Simulation summary

[SevenNet-0+D3(BJ) (machine-learned potential)] trigonal Hf4TiS5Se5 [P3m1, #156] (remark: without LO-TO splitting): top zone-centre optical mode = 331 cm^-1
[HSE] Nb3Ag2 [P63/mmc] (remark: without LO-TO splitting): top zone-centre optical mode = 254 cm^-1